Calculations on V2Ga3Si [Fdd2] with MACE-MPA-0 (machine-learned potential) yield an E_f of -0.1 eV/atom.
Calculations on Bi2S2Se [Immm, No. 71] with rev-vdW-DF2 (remark: doubtful) yield an electron effective mass of 0.17 m₀.
With CAM-B3LYP, we obtain for Sr6GeO8 [Fm-3m, No. 225] a computed largest Eg near the Fermi energy of 6.083 eV and a computed energy gap between occupied and unoccupied states of 6.083 eV.
Calculations on tin substituting for cobalt in cubic Laves phase NbCo2 (1 out of 16) with r²SCAN-L yield an average DOS within approximately ±0.4 eV of the Fermi level of 1.468 states/eV per atom.
Calculations on a neutral ruthenium-site vacancy in CaRu2P2 [I4/mmm, No. 139] (relative to the pure elements, supercell of 25 atoms) with PET-OMAD-S (machine-learned potential) yield a defect formation enthalpy ΔHf of 1.9 eV.
With DFT-r2SCAN, we obtain for LaY5Sb4As2 [P1] a density of 5.814 g/cm^3, an average nearest-neighbor distance ⟨dNN⟩ of 3.009 Å, an a-axis length of 7.507 Å, a unit-cell edge length b of 7.531 Å, a c of 7.536 Å and a mean Sb–neighbor distance (6 nearest neighbors) of 3.108 Å.
Calculations on germanium substituting for thallium in NaPdTl2F6 [I4/mmm, No. 139] (1 out of 6) with TM (remark: doubtful: it includes the strain energy of another functional's geometry) yield a substitutional energy of -0.1 eV.
Calculations on a neutral germanium-site vacancy (site 3 of 3) in Mo2Ge3 [C2/m, No. 12] (supercell of 30 atoms) with r²SCAN+D3(BJ) yield an average DOS within approximately ±0.4 eV of the Fermi level of 0.513 states/eV per atom.